First-principles data

Task: estimate the r2SCAN result for the neutral oxygen vacancy (next to 2 Fe) in orthorhombic Pb₂FeNbO₆ (Amm2, no. 38) (30-atom supercell, referenced to the pure elements) (remark: not the ground state; doubtful: it includes the strain energy of another functional's geometry).
Answer: ΔEf 3.81 eV

Task: estimate the rev-vdW-DF2 result for an antimony-for-selenium substitution (site 1 of 2) in tetragonal La₅AgSe₈ (I4̄, no. 82) (1/16 substitution).
Answer: calculated widest gap in the density of states around EF 0.691 eV and calculated energy separation between the highest filled and lowest empty states 0.000 eV

Task: estimate the r2SCAN result for a cadmium-for-palladium substitution (next to 7 Ge and 1 Pd) in rhombohedral Pd₃Ge₄ (R3̄m, no. 166) (1/12 substitution).
Answer: density of states within about 0.4 eV of the Fermi energy 0.378 states/eV per atom

Task: estimate the PET-OMat-S (machine-learned potential) result for hexagonal Mg₃Y₃Cu₂Ga (P6̄2m, no. 189) (remark: without LO-TO splitting).
Answer: highest Γ-point phonon frequency 258 cm^-1